* Fe7Mn3 (P3m1): optB88-vdW density of states within about 0.2 eV of the Fermi level 1.251 states/eV per atom
* La2As (I4/mmm): PBEsol density of states within about 0.2 eV of the Fermi level 1.294 states/eV per atom
* Ba2PtF6 (I4/mmm): r2SCAN (remark: doubtful: a missing or small moment may come from starting with too little spin, or none) density of states within about 0.2 eV of the Fermi level 0.118 states/eV per atom
* Mn4VFeGe2N2 (I422): TASK (remark: doubtful) density of states within about 0.2 eV of the Fermi level 0.664 states/eV per atom, spin polarisation near the Fermi level -61.40 %, largest spin moment on one atom 3.047 μB